{"formula": "Sc₃Ru₂Pt", "sg": "P4/mmm", "xc": "r²SCAN", "elastic constant (C11) [GPa]": 265, "elastic constant (C12) [GPa]": 96.2, "elastic constant (C13) [GPa]": 98.0, "elastic constant (C33) [GPa]": 269, "elastic constant (C44) [GPa]": 54.9, "elastic constant (C66) [GPa]": 59.4}